Simulation summary

RPBE ΔSCF on r2SCAN+rVV10 geometries predicts that a surface W atom (bonded to 10 W, and to 2 C and Mg of the adsorbate; 0.2 Å above the adsorbate-free surface's top heavy atom; one of 2 alike) beside intact adsorbed MgCp2 on adsorbate-free W(110) (θ = 0.88 nm⁻²) (remark: its lab check passed, but had no case like this; partly dissociated, with a bond stretched by over 18%) has an E_B(W 4f7/2) (E_F = 0, calibrated to one experimental line) of 31.29 eV and a W 4f7/2 core-level shift with respect to the substrate line of -0.10 eV.